Crystal & Symmetry & Theory & Result \\
\hline
Ag₂AlBSe₄ & I-4, no. 82 & r²SCAN & electron DOS effective mass 0.16 m_e; electron effective density of states (Nc) at 300 K 1.6e+18 cm^-3; energy separation between the two lowest conduction bands 0.64 eV; effective mass (holes) 0.98 m_e; hole DOS mass m_dh 2.4 m_e; effective valence band density of states (300 K) 9.2e+19 cm^-3 \\
KNaSi₂O₅ & P2₁/c, no. 14 & r²SCAN & electron DOS effective mass 0.48 m_e; electron effective density of states (Nc) at 300 K 8.4e+18 cm^-3; energy separation between the two lowest conduction bands 0.81 eV; effective mass (holes) 6.9 m_e; hole DOS mass m_dh 7.3 m_e; effective valence band density of states (300 K) 4.9e+20 cm^-3 \\
RbNaZn2Br6 & C2/c & r²SCAN+rVV10 & electron DOS effective mass 0.41 m_e; electron effective density of states (Nc) at 300 K 6.6e+18 cm^-3; energy separation between the two lowest conduction bands 0.97 eV; effective mass (holes) 9.9 m_e; hole DOS mass m_dh 7.9 m_e; effective valence band density of states (300 K) 5.6e+20 cm^-3 \\
Li₃SrMnN₃ & R-3, no. 148 & r²SCAN & electron DOS effective mass 5.4 m_e; electron effective density of states (Nc) at 300 K 3.2e+20 cm^-3; energy distance to the next-lowest conduction band with the same spin orientation 0.07 eV; effective mass (holes) 6.4 m_e; hole DOS mass m_dh 13 m_e; effective valence band density of states (300 K) 1.2e+21 cm^-3 \\
NiPdV₂O₈ & P-3m1, no. 164 & r²SCAN+U & electron DOS effective mass 16 m_e; electron effective density of states (Nc) at 300 K 1.7e+21 cm^-3; energy distance to the next-lowest conduction band with the same spin orientation 0.00 eV; energy offset to the CBM of the other spin channel 0.02 eV; effective mass (holes) 2.1 m_e; hole DOS mass m_dh 2.6 m_e \\
KCo(SeO₄)₂ & C2/m, no. 12 & r²SCAN+U & electron DOS effective mass 9.7 m_e; electron effective density of states (Nc) at 300 K 7.6e+20 cm^-3; energy distance to the next-lowest conduction band with the same spin orientation 0.08 eV; effective mass (holes) 6.1 m_e; hole DOS mass m_dh 8.3 m_e; effective valence band density of states (300 K) 6e+20 cm^-3 \\
C12H12N2O7 & P21212 & r²SCAN+rVV10 & electron DOS effective mass 3.0 m_e; electron effective density of states (Nc) at 300 K 1.3e+20 cm^-3; energy separation between the two lowest conduction bands 0.00 eV; effective mass (holes) 3.3 m_e; hole DOS mass m_dh 4.4 m_e; effective valence band density of states (300 K) 2.3e+20 cm^-3 \\
NaSO2 & P2/c & r²SCAN & electron DOS effective mass 5.8 m_e; electron effective density of states (Nc) at 300 K 3.5e+20 cm^-3; energy separation between the two lowest conduction bands 0.00 eV; effective mass (holes) 3.3 m_e; hole DOS mass m_dh 3.6 m_e; effective valence band density of states (300 K) 1.7e+20 cm^-3 \\